First-principles data

We ran EAM (force field) on Fe5Pt2Ni4Ag [Pmm2] and found that its lowest optical phonon at the zone centre (negative if imaginary) is 76.75 cm⁻¹.
When tetragonal ordered Cd<sub>0.5</sub>Zn<sub>0.5</sub>O [P-4m2] (+3% shear strain between [110] and [001]) is calculated with WC, the lowest optical phonon at the zone centre (negative if imaginary) is 89.07 cm⁻¹.
When trigonal CsTlCl<sub>2</sub> [P-3m1] is calculated with PET-MAD-S 1.6 (machine-learned potential), the lowest optical phonon at the zone centre (negative if imaginary) is 26.89 cm⁻¹.
When orthorhombic Mg<sub>2</sub>CuZnO<sub>4</sub> [Amm2] is calculated with MACE-MPA-0 (machine-learned potential), the lowest optical phonon at the zone centre (negative if imaginary) is 59.53 cm⁻¹.
We ran MACE-MPA-0 (machine-learned potential) on Y2Ti2O3S3 [P-4m2] and found that its lowest optical phonon at the zone centre (negative if imaginary) is -101.2 cm⁻¹.
We ran PBE on defect chalcopyrite zinc aluminum selenide (-3% uniaxial strain along [001], other dimensions held) and found that its lowest optical phonon at the zone centre (negative if imaginary) is 81.18 cm⁻¹.
When tetragonal ordered Sc<sub>0.5</sub>Ga<sub>0.5</sub>N [P4/mmm] is calculated with PET-OMat-S (machine-learned potential), the lowest optical phonon at the zone centre (negative if imaginary) is 93.47 cm⁻¹.
When tetragonal NbAs (niobium arsenide) [I4<sub>1</sub>md] (-1% biaxial strain in the (001) plane) is calculated with PET-OMAD-S (machine-learned potential), the lowest optical phonon at the zone centre (negative if imaginary) is 139.8 cm⁻¹.
We ran PBE+D3(BJ) on 1T-tin diselenide (-2.25% uniaxial strain along [1-100]) and found that its lowest optical phonon at the zone centre (negative if imaginary) is 121.7 cm⁻¹.
We ran EAM (force field) on cubic NiCuAl [F-43m] and found that its lowest optical phonon at the zone centre (negative if imaginary) is 187.0 cm⁻¹.
We ran MACE-MPA-0 (machine-learned potential) on CrScF5 [Immm] and found that its lowest optical phonon at the zone centre (negative if imaginary) is -166.4 cm⁻¹.
When LaSO [Cmce] (-0.75% uniaxial strain along [100]) is calculated with MACE-MPA-0 (machine-learned potential), the lowest optical phonon at the zone centre (negative if imaginary) is 105.4 cm⁻¹.